We ran HSE06 on HfZr3N4 in P-6m2 and found that its density of electronic states g(E) within roughly 0.4 eV on either side of the Fermi level is 0.207 states/eV per atom.
When neutral In on the P site (site 2 of 3) in ordered InP$_{0.5}$Sb$_{0.5}$ in Pm (supercell of 24 atoms) is calculated with HSE06, the computed energy gap between occupied and unoccupied states is 0.000 eV.
We ran PBEsol on an As-for-Mo substitution in D019 MoCo$_{3}$ (site fraction 1/6) and found that its density of electronic states g(E) within roughly 0.4 eV on either side of the Fermi level is 0.983 states/eV per atom, its DOS spin polarization near E$_{F}$ is -0.72 %, its total spin moment m$_{s}$ of the cell is 3.233 Bohr magnetons and its maximum site-projected spin moment is 0.222 Bohr magnetons.
We ran mBEEF on InAl2GaBP5 in Cm (remark: doubtful: it includes the strain energy of another functional's geometry) and found that its formation energy from the elements is -0.33 eV atom⁻¹.
We ran r2SCAN+rVV10 on ZrTi$_{2}$GeO$_{8}$ in Cmm2 and found that its computed minimum direct band gap is 2.077 eV.
When a neutral Pt-on-Hf antisite (site 2 of 2) in Hf2Pt3Ni3 in P63/mmc (48-atom cell) is calculated with r2SCAN+rVV10, the density of electronic states g(E) within roughly 0.4 eV on either side of the Fermi level is 0.689 states/eV per atom.
When a sheet of FeNiSe4 in C2/m (1 layer) is calculated with r2SCAN, the density of electronic states g(E) within roughly 0.2 eV on either side of the Fermi level is 0.343 states/eV per atom, the DOS spin polarization near E$_{F}$ is -59.04 % and the maximum site-projected spin moment is 1.981 Bohr magnetons.
We ran optPBE-vdW on the (110) surface of Ti2RuNiGe2 in Pmn21 (9.7 Å film) (remark: doubtful: it includes the strain energy of another functional's geometry) and found that its γ$_{surf}$ is 1.86 J/m².
When a (100)-oriented RhAg$_{2}$F$_{8}$ surface in C2/m (9.6 Å thick layer) is calculated with LDA (remark: doubtful: it includes the strain energy of another functional's geometry), the γ$_{surf}$ is 0.45 J/m².
We ran rVV10 on an ultrathin sheet of ordered In$_{0.5}$Ga$_{0.5}$S$_{0.5}$Te$_{0.5}$ in R3m (layer count 2) (remark: doubtful) and found that its conduction band minimum below the vacuum level is 5.46 eV.
We ran r2SCAN+rVV10 on CdSn$_{2}$S$_{3}$ in Imm2 and found that its minimum optical phonon frequency ω$_{min}$ at the Γ point (imaginary modes negative) is 43.70 cm-1.
When AlNbO4 in C2/c is calculated with r2SCAN, the computed largest eigenvalue gap in the neighborhood of the Fermi level is 3.137 eV and the computed energy gap between occupied and unoccupied states is 3.137 eV.
We ran HSE06 on Au substituting for Zn (site 3 of 6) in Mg2Zn6S7Se in P3m1 (1 in 18) and found that its computed largest eigenvalue gap in the neighborhood of the Fermi level is 1.979 eV and its computed energy gap between occupied and unoccupied states is 0.000 eV.
When a Mn-for-Be substitution in orthorhombic beryllium silicon nitride (site fraction 1/8) is calculated with HSE06, the cell length a is 5.017 Å, the unit-cell edge length b is 5.818 Å, the c is 4.719 Å, the ⟨d⟩ from the doped site to its 4 NNs is 2.011 Å and the volume change per atom is 3.978 %.
When a (010)-oriented Pd$_{5}$Te surface in Cmmm (11.5 Å thick layer) is calculated with r2SCAN, the electron work function is 4.71 eV.
When a Mo-for-Zr substitution in Sc$_{3}$ZrSn$_{2}$N$_{2}$ in P3m1 (site fraction 1/4) is calculated with r2SCAN, the substitution energy E$_{sub}$ is 2.41 eV.
We ran r2SCAN+SOC on an Au-for-Ag substitution in Ti$_{3}$Ag in P4/nmm (site fraction 1/8) and found that its density of electronic states g(E) within roughly 0.4 eV on either side of the Fermi level is 1.095 states/eV per atom.
We ran r2SCAN on a neutral H interstitial in Sr$_{2}$AgSn$_{5}$ in I4mm (32-atom supercell, elemental reference states) and found that its ΔE$_{f}$ is 0.09 eV.
When a Hg-for-Cd substitution (site 4 of 7) in Cd$_{7}$S$_{6}$Se in P1 (site fraction 1/14) is calculated with PBEsol, the substitution energy E$_{sub}$ is 0.90 eV.
When a (100)-oriented RbLiSe surface in P4/nmm (11.4 Å thick layer) is calculated with vdW-DF-C09, the conduction band minimum below the vacuum level is 1.63 eV.
We ran AM05 on S substituting for O (site 4 of 4) in Ba3Sr4O7 in Immm (1 in 14) (remark: doubtful: it includes the strain energy of another functional's geometry) and found that its substitution energy E$_{sub}$ is 1.98 eV.
We ran r2SCAN on an Ag-for-Au substitution in gold monochloride (AuCl) in I4$_{1}$/amd (site fraction 1/16) and found that its computed largest eigenvalue gap in the neighborhood of the Fermi level is 2.168 eV and its computed energy gap between occupied and unoccupied states is 2.168 eV.
When Mn substituting for V in alpha-V2O5 in Pmmn (12.5% Mn) is calculated with GAM, the total spin moment m$_{s}$ of the cell is 2 Bohr magnetons and the maximum site-projected spin moment is 1.968 Bohr magnetons.
When a (100)-oriented Cu$_{2}$AlBSe$_{4}$ surface in I$\bar{4}$ (8.1 Å thick layer) is calculated with HSE06 (remark: doubtful: the cells may differ in a second way, such as a distortion that only some of them made, so their differences needn't come from the stated change), the computed minimum direct band gap is 2.599 eV.